CsSrF3 (cesium strontium trifluoride) (R3c, #161) (lattice fixed to that of CsBaF3) was studied in HSE06 hybrid DFT, where its calculated Eg equals 7.7 eV.
CdO (cadmium monoxide) (R3m, #160) (+2% [0001] uniaxial strain, lateral dimensions fixed) was studied in HSE06 hybrid DFT, where its calculated Eg equals 1.1 eV. As measured, unstrained CdO (Fm-3m) has an optical gap of 2.3 eV.